Q: What does rev-vdW-DF2 give for *CH3C(C)CC(CH2)CH2 + *O → *CH3C(C)CC(CH)CH2 + *OH on Ru(10-15) (remark: this method missed its lab check)?
A: The ETS − EIS, with the reactants adsorbed separately as the initial state is 1.55 eV.

Q: What does RPBE//rev-vdW-DF2 give for the reaction RhCl(CO)2* + BH2* → Rh(CO)2* + BH2Cl* on Rh(211)?
A: The ETS − EIS, with the reactants adsorbed separately as the initial state is 0.71 eV.

Q: What does RPBE//rev-vdW-DF2 give for *IrF2 + *H → *IrF + *HF on Ir(111)?
A: The ETS − EIS, with the reactants adsorbed separately as the initial state is 0.40 eV.

Task: estimate the r2SCAN+rVV10//rev-vdW-DF2 result for c-[C(CHCH)CCCHCHCH]* + O* → c-[C(CHC)CCCHCHCH]* + OH* on Mo(321) (remark: the same calculation in rev-vdW-DF2 missed its lab check).
Answer: ETS − EIS, with the reactants adsorbed separately as the initial state 1.14 eV